First-principles data

According to HSE06, fluorine in an interstitial position neighboring a gold substitutional in c-elemental silicon (charge 0, spin 1, about Cs symmetry, nucleus: Si with 4 Si at 2.34 to 2.36 Å, 3.73 Å from the atom with the most spin, mean of 2 alike) (remark: the ground state is unsure; the isotropic part lacks core polarization) has a principal ²⁹Si hyperfine value (smallest in size) of -14.0 MHz, a principal ²⁹Si hyperfine value (middle in size) of -14.5 MHz and a principal ²⁹Si hyperfine value (largest in size) of -21.8 MHz.
At the rev-vdW-DF2//r2SCAN+rVV10 level, rearranged OH-terminated amorphous SiO2 after adsorption of 0.7 HCl/nm² (1.45 nm² surface cell) (remark: one patch of a glass that a learned potential made) shows a shift of the vacuum level from the unmodified surface (against the potential deep in the slab) of 0.28 eV.
According to HSE06 on r2SCAN geometries, an O atom (neighbours Zn at 1.96 Å (which has 4 O), Zn at 2.02 Å (4 O), In at 2.12 Å (3 O), Zn at 2.13 Å (4 O); 3.42 Å from the defect) at an O vacancy (charge +1; the missing O was bonded to 1 In, 1 Ga and 1 Zn; nearest metals In at 1.8 Å, Zn at 2.0 Å, Ga at 2.8 Å, In at 3.6 Å and Zn at 4.0 Å) in amorphous InGaZnO4 with a low mass density of 4.75 g cm⁻³ (remark: a learned potential made the glass; this form is never the stable one in HSE06) has a net s spin on the atom (in its PAW sphere) of 0.007 electrons and a net p spin on the atom (in its PAW sphere) of 0.097 electrons.
According to r2SCAN+rVV10//rev-vdW-DF2, cyclo[C(CHCH)CHCHCHCH] adsorbed on Co(0001) (remark: the same calculation in rev-vdW-DF2 missed its lab check) has a formation energy (against CH4(g) and H2(g)) of 7.47 eV.
At the r2SCAN ΔSCF on r2SCAN+rVV10 geometries level, an F atom (bonded to H, and to Ru of the surface; donating an H bond to O) of intact adsorbed HF on Ru(0001) surface with a 1/4 ML p(2×2) oxygen adlayer in hcp hollow sites (surface concentration Γ = 0.99 nm⁻²) (remark: not checked against measurements) shows a core-level F 1s binding-energy shift (relative to F bonded to H in gaseous HF, after adding the adsorbate-free surface's work function) of -2.65 eV, an initial-state part of the F 1s shift (relative to F bonded to H in gaseous HF, after adding the adsorbate-free surface's work function) of 1.27 eV and a final-state (screening) part of the F 1s shift (relative to F bonded to H in gaseous HF, after adding the adsorbate-free surface's work function) of -3.92 eV.
At the RPBE//rev-vdW-DF2 level, the reaction C2H2* → CHC* + H* on Mo(111) shows an activation barrier from the adsorbed reactant of 0.52 eV and an energy of the transition state relative to the gas-phase reactant of -2.07 eV.
At the r²SCAN level, an In atom (neighbours O at 2.07, 2.08, 2.12, 2.14 and 2.39 Å; nearest metal Ga at 3.14 Å; 5.3 Å from the defect) at an O vacancy (charge +1; the missing O was bonded to 1 In and 2 Ga; nearest metals Ga at 1.7 Å, In at 1.9 Å, Ga at 2.3 Å, In at 2.7 Å and Ga at 3.5 Å) in non-crystalline In-Ga oxide of metal composition In:Ga = 1:2 (remark: not checked against measurements; a learned potential made the glass; this method's Ga and In couplings were 30 to 70% too small in two measured radicals; the isotropic part lacks core polarization; this form is never the stable one in HSE06) shows an isotropic ¹¹⁵In hyperfine coupling of 70.2 MHz, a principal ¹¹⁵In hyperfine value (smallest in size) of 68.9 MHz, a principal ¹¹⁵In hyperfine value (middle in size) of 69.2 MHz and a principal ¹¹⁵In hyperfine value (largest in size) of 72.4 MHz.
According to scalar-relativistic r2SCAN, an isolated pair of neutral Ga and W atoms (lowest electronic state found, the interaction energy over the bare nuclei's repulsion) (remark: not checked against measurements; lacks spin-orbit coupling, which matters here) has a screening function (1.6 Å apart) of 0.000540, a screening function (1.8 Å apart) of 0.000210, a screening function (2 Å apart) of 2.14e-05, a screening function (2.2 Å apart) of -6.69e-05 and a screening function (2.4 Å apart) of -0.000124.
According to ωB97M-V//ωB97X-D3(BJ), Ta(CH3)3Cl2 + SiH4 → Ta(SiH3)(CH3)2Cl2 + CH4 (silylation, gas phase) has a Eckart tunneling factor at the highest transition state (100 °C) of 1.9, a Eckart tunneling factor at the highest transition state (200 °C) of 1.5, a Eckart tunneling factor at the highest transition state (300 °C) of 1.3 and a Eckart tunneling factor at the highest transition state (400 °C) of 1.2.
According to LAK on r2SCAN geometries, an O atom (bonded to 1 In, 1 Ga and 1 Zn at 1.83 to 2.07 Å) in amorphous 2:2:1 indium-gallium-zinc oxide (quenched structure 7, no defects) (remark: such values missed their lab check; a learned potential made the glass) has a quadrupole coupling C_Q of ¹⁷O of 4.09 MHz.
At the rev-vdW-DF2//r2SCAN+rVV10 level, the reaction BCl3 → BCl2* + Cl* on amorphous HfO2 with 6.7 OH/nm² (1.19 nm² supercell) (remark: r2SCAN+rVV10 missed its lab check on barriers; includes a surface proton's move; one patch of a glass that a learned potential made; other bonds change too) shows an activation barrier (from the adsorbed state) of 0.14 eV.
According to PBEsol on r2SCAN geometries, an additional aluminum atom in the amorphous AlN matrix (in the 0 charge state, mean over the most stable site of each cell) (remark: not checked against measurements; a learned potential made the glass; charge or spin leaves the guest in some cells; an electronic state is unsure) has a solution energy (against bulk Al) of 0.79 eV and a solution energy (against a free Al atom) of -3.01 eV.